Calculated properties

Calculations on Ti4C(10-11) surface (R-3m, No. 166) (t_film = 5.1 Å) with HSE (remark: doubtful: it includes the strain energy of another functional's geometry) yield a surface energy per unit area of 2.11 J m⁻².

Calculations on NiAl12(0 0 1) surface (Im-3, No. 204) (t_film = 7.5 Å) with HSE12s (remark: doubtful: it includes the strain energy of another functional's geometry) yield a surface energy per unit area of 0.96 J m⁻².

Calculations on Sc7Ga5Ge6O30 (P1, No. 1) with GGA-PBEsol yield a formation energy of -2.45 eV/atom.

With OFR2, we obtain for a neutral V vacancy (site 3 of 6) in V6SiC3 (P21/m) (40-atom cell, from the pure elements) (remark: doubtful: it includes the strain energy of another functional's geometry) an E_f of 2.20 eV.